DFT (PBEsol) predicts that Ge5Si9 (R3m) has a computed band gap of 0.26 eV.
DFT (PBEsol) predicts that rhombohedral magnesium zinc telluride MgZnTe2 (No. 160) (under uniaxial strain of -1.5% in the [11-20] direction) has a computed band gap of 1.26 eV.
r2SCAN meta-GGA predicts that an atomically thin sheet of MoZrP2Cl2 has a computed band gap of 0.00 eV.
In the lab, KTa0.5Nb0.5O3 (alloy) shows a band gap of 3.6 eV. HSE06 hybrid DFT predicts that tetragonal potassium tantalum niobium oxide K2TaNbO6 (No. 123) has a computed band gap of 2.97 eV.